Computed values

[GGA-PBE] CdZnC4N4S4 (I-4, no. 82), -1.2% [001] uniaxial strain: me* = 4.91 m₀
[PBEsol+U] Ta3VO10 (Amm2, no. 38) (remark: doubtful: the cell's symmetry or starting geometry may have kept it from a lower structure): me* = 1.31 m₀
[rev-vdW-DF2] GeSi3O8 (C2, no. 5), (001) plane strained biaxially by +1%: me* = 0.58 m₀
[PBE+U] Hf2ZrTiO8 (Pmm2, no. 25), at p = 4.5 GPa (remark: doubtful): me* = 2.67 m₀